Crystal	Space group	Case	Functional	Calculated E$_g$ [eV]
GaAlPAs	Pmm2, No. 25	-	PBE0@PBE	2.52
NaTaN$_2$	R-3m, No. 166	+3% biaxial strain parallel to (0001)	HSE06@PBE	2.53
SrCaTiZrO$_6$	F-43m, No. 216	-	hybrid DFT (HSE06)	4.00
BaAuInAs$_2$	P3m1, No. 156	under uniaxial strain of -3% in the [0001] direction	rev-vdW-DF2	0.00